Q: What does r2SCAN+rVV10 give for the (001) surface of CoCu3Sn6 (P21/c) (9.1 Å film)?
A: The E_vac − E_F is 4.28 eV.

Task: estimate the LDA result for a (0001)-oriented surface of Al3Cr (P63/mmc) (4.5 Å film) (remark: doubtful).
Answer: γ_surf 1.21 J m⁻²

Task: estimate the MACE-MPA-0 (machine-learned potential) result for CuSr2S2O (Immm).
Answer: ΔE_f -1.63 eV atom⁻¹

Q: What does HSE06 give for a (110)-oriented surface of MoWTaSi6 (I4mm) (9.1 Å film) (remark: doubtful: it includes the strain energy of another functional's geometry)?
A: The γ_surf is 2.49 J m⁻².

Task: estimate the BEEF-vdW result for the (010) surface of CdZnS2 (Pmc21) (13.8 Å film).
Answer: electron affinity 4.32 eV

Task: estimate the r2SCAN+D3(BJ) result for Pt3TeS4Se (R3).
Answer: ΔE_f -0.47 eV atom⁻¹

Task: estimate the AM05 result for iodine substituting for tellurium (ITe) in SnY3Te2 (Immm) (25% I).
Answer: density of states within about 0.4 eV of the Fermi energy 0.433 states/eV per atom

Q: What does r2SCAN give for Al2Si2O7 (C2/m)?
A: The ΔE_f is -3.08 eV atom⁻¹.
In the lab, Al2Si2O7 (metakaolinite) shows a formation enthalpy of -792.7 kcal/mol (298 K).